First-principles data

- trigonal PtS₂O₆F₂ in #147: r2SCAN+rVV10 (remark: without LO-TO splitting) ω_max(Γ) 1197 cm-1
- tetragonal Hf-Pt-Al-Bi compound Hf₂Pt₂AlBi in #122: r2SCAN (remark: without LO-TO splitting) ω_max(Γ) 299 cm-1